Computed values

Crystal	Case	Method	Remark	Ir 4f7/2 binding energy (referenced to the Fermi level, calibrated to one measured line) [eV]	XPS chemical shift of Ir 4f7/2 from the substrate component [eV]	Initial-state Ir 4f7/2 chemical shift referenced to the substrate signal [eV]	ΔBE_final(Ir 4f7/2) vs. substrate peak [eV]
Ir(111) with one fcc-bound O atom per four top-layer Ir atoms (2×2 periodicity)	surface Ir atom (bonded to 9 Ir, and to N of the adsorbate; 1.1 Å below the adsorbate-free surface's top heavy atom) beside reacted N2O (split into N2 (on Ir) and O (on Ir)), coverage 0.98 per nm²	r2SCAN ΔSCF on r2SCAN+rVV10 geometries	other products may be lower	60.71	-0.10	-0.28	0.18